DFT results

HSE run on Cs2NaLuAt6 in Fm-3m finished: calculated widest gap near the Fermi level = 3.361 eV, calculated gap between filled and empty levels = 3.361 eV
r²SCAN run on Sr3PtGa3Ge2 in P31m, neutral Sr-site vacancy, 27-atom cell, chemical potentials of the pure elements finished: formation energy = 2.89 eV